Calculated properties

With a mean-field microkinetic model on RPBE//rev-vdW-DF2 (worse than guessing on published processes), we obtain for thermal ALD of RuAl on Al-terminated RuAl(100) from Ru(chd)(CO)3, then Al(CH3)3 (doses: 10 Pa for 2 s then 100 Pa for 10 s, with 5 s purges, chd: 1,3-cyclohexadiene) (remark: this model missed its lab check; growth from the precursor alone may be false; the model has no sink for the precursor's carbon, so any that stays limits growth; no growth of RuAl; that may be false, as this functional puts deposition too far uphill; not yet steady) a net growth per cycle (GPC) of Al at 300 °C of 0.060 atoms/nm² and a net growth per cycle (GPC) of Ru at 300 °C of 0.00 atoms/nm².
With a mean-field microkinetic model on RPBE//rev-vdW-DF2 (worse than guessing on published processes), we obtain for thermally driven atomic layer deposition of TiAl on (110)-oriented, aluminum-terminated gamma TiAl via successive Ti(C6H6)2, Al(CH3)2Cl and H2 exposures (doses: 10 Pa for 2 s then 100 Pa for 10 s then 100 Pa for 10 s, with 5 s purges) (remark: this model missed its lab check; the model has no sink for the precursor's carbon, so any that stays limits growth; saturation is unsure, as dense layers rebuild the surface; no growth of TiAl, with solid C favoured; that may be false, as this functional puts deposition too far uphill) a net growth per cycle (GPC) of Al at 400 °C of 0.00 atoms/nm² and a net growth per cycle (GPC) of Ti at 400 °C of 0.00 atoms/nm².